First-principles data

With r²SCAN on HSE06 geometries, we obtain for hafnium-site yttrium (Y_{Hf}) in polar orthorhombic HfO2 [Pca21, orthorhombic] (charge 0, spin 1/2, about C1 symmetry, nucleus: O with 3 Hf at 2.13 to 2.25 Å and 1 O at 2.34 Å, with the most spin) (remark: a lower, rearranged state exists; the defect's images may have set the spin's place; the electron may be partly the host's own) a nuclear quadrupole coupling constant of ¹⁷O of -7.69 MHz and a Voronoi spin population of the atom of 0.514 electrons. Calculations on aluminum-site rhenium (Re_{Al}) in α-Al2O3 (charge +2, spin 1, about C1 symmetry, nucleus: O with 3 Al at 1.91 to 2.10 Å and 1 Re at 1.99 Å, 1.99 Å from the atom with the most spin) with r²SCAN on HSE06 geometries yield a nuclear quadrupole coupling constant of ¹⁷O of 3.22 MHz and a Voronoi spin population of the atom of 0.054 electrons. With r²SCAN on HSE06 geometries, we obtain for the oxygen-oxygen pair (O_{i}–O_{i}) in hexagonal La2O3 [P-3m1, trigonal] (charge -1, spin 1/2, about C1 symmetry, nucleus: O with 4 La at 2.34 to 2.41 Å and 2 O at 2.41 to 2.56 Å, 2.41 Å from the atom with the most spin) (remark: this charge is never the stable one) a nuclear quadrupole coupling constant of ¹⁷O of -1.32 MHz and a Voronoi spin population of the atom of 0.142 electrons. Calculations on the aluminum-fluorine pair (Al_{Ti}–F_{O}) in rutile (TiO2) (charge +1, spin 1/2, about C1 symmetry, nucleus: O with 1 Al at 1.94 Å and 2 Ti at 2.16 to 2.17 Å, with the most spin) with r²SCAN on HSE06 geometries yield a nuclear quadrupole coupling constant of ¹⁷O of -12.5 MHz and a Voronoi spin population of the atom of 0.796 electrons. Calculations on Nb on Zr's site next to a vacancy of O in monoclinic ZrO2 [P21/c] (charge -2, spin 1/2, on the O site with 4 Zr at a mean 2.21 Å, about C1 symmetry, nucleus: O with 3 Zr at 2.04 to 2.17 Å, 3.55 Å from the atom with the most spin) with HSE06 hybrid DFT (remark: the sign means little, as η is near 1) yield a nuclear quadrupole coupling constant of ¹⁷O of 0.82 MHz and a η of 0.95. Calculations on the magnesium-tungsten pair (Mg_{Hf}–W_{Hf}) in ordered Hf0.5Zr0.5O2 [Pc, monoclinic] (polar orthorhombic phase, Hf and Zr in alternate (001) planes, charge -1, spin 1/2, about C1 symmetry, nucleus: O with 1 W at 1.92 Å and 2 Zr at 2.11 to 2.19 Å, 1.92 Å from the atom with the most spin) with DD-PBE0 on HSE06 geometries (remark: the sign means little, as η is near 1) yield a nuclear quadrupole coupling constant of ¹⁷O of 2.42 MHz. With r²SCAN on HSE06 geometries, we obtain for tin-site calcium (Ca_{Sn}) in rutile SnO2 (charge +1, spin 3/2, about Cs symmetry, nucleus: O with 3 Sn at 2.04 to 2.12 Å, 2.8 Å from the atom with the most spin, mean of 2 alike) (remark: the ground state is unsure) a nuclear quadrupole coupling constant of ¹⁷O of 5.70 MHz and a Voronoi spin population of the atom of 0.073 electrons. With r²SCAN on HSE06 geometries, we obtain for the fluorine-yttrium pair (F_{O}–Y_{Hf}) in zircon-type HfSiO4 (charge -1, spin 1/2, about Cs symmetry, nucleus: O with 1 Si at 1.63 Å and 2 Hf at 2.10 to 2.16 Å, 1.63 Å from the atom with the most spin) (remark: this charge is never the stable one) a nuclear quadrupole coupling constant of ¹⁷O of -2.40 MHz and a Voronoi spin population of the atom of 0.071 electrons. With r²SCAN on HSE06 geometries, we obtain for the magnesium-magnesium pair (Mg_{Si}–Mg_{Si}) in quartz (SiO2) [P3221, trigonal] (charge -1, spin 1/2, about C1 symmetry, nucleus: O with 1 O at 1.32 Å and 1 Mg at 2.25 Å, part of the defect and with the most spin) a nuclear quadrupole coupling constant of ¹⁷O of 18.5 MHz and a Voronoi spin population of the atom of 0.658 electrons. Calculations on the calcium-hafnium pair (Ca_{Y}–Hf_{Y}) in cubic Y2O3 (charge +1, spin 1/2, on the Y site with 6 O at a mean 2.28 Å and the Y site with 6 O at a mean 2.28 Å, about C1 symmetry, nucleus: O with 4 Y at 2.26 to 2.35 Å, 2.83 Å from the atom with the most spin) with r²SCAN on HSE06 geometries yield a nuclear quadrupole coupling constant of ¹⁷O of -1.91 MHz and a Voronoi spin population of the atom of 0.092 electrons. Calculations on the nitrogen-oxygen pair (N_{P}–O_{P}) in zinc-blende GaP (charge 0, spin 1/2, about Cs symmetry, nucleus: O with 3 Ga at 1.98 to 2.00 Å, part of the defect, 3.08 Å from the atom with the most spin) with r²SCAN on HSE06 geometries yield a nuclear quadrupole coupling constant of ¹⁷O of 6.77 MHz and a Voronoi spin population of the atom of 0.073 electrons. With r²SCAN on HSE06 geometries, we obtain for the molybdenum-fluorine pair (Mo_{In}–F_{i}) in c-In2O3 (charge 0, spin 1, on the In site with 6 O at a mean 2.19 Å, about C1 symmetry, nucleus: O with 1 Mo at 1.96 Å and 2 In at 2.10 to 2.17 Å, 1.96 Å from the atom with the most spin) a nuclear quadrupole coupling constant of ¹⁷O of 3.77 MHz and a Voronoi spin population of the atom of 0.042 electrons.